{"formula": "hydroxylated m-ZrO2(-111) at a bridging OH coverage of 4.5 nm⁻²", "case": "Zr atom (in C9H17N2O3Zr; bonded to 2 N and 5 C, and to 2 O of the surface) of the adsorbed product of the step O-Zr(C5H5)(NMe2)2* + O3 → O-Zr(C5H5)(NMe2)(NMeCH2-OOOH)* (earlier: ZrCp(NMe2)3 binds at O-H and loses NMe2 as HNMe2), adsorption density 0.75 nm⁻²", "xc": "r²SCAN ΔSCF on r²SCAN+rVV10 geometries", "remark": "its lab check passed, but had no case like this; the product may have lower forms; less sure for a transition metal in a compound", "Zr 3d5/2 BE shift from the substrate signal [eV]": -0.37, "Zr 3d5/2 initial-state shift vs. the substrate line [eV]": -0.15, "final-state (screening) contribution to the Zr 3d5/2 binding energy shift from the substrate line [eV]": -0.22}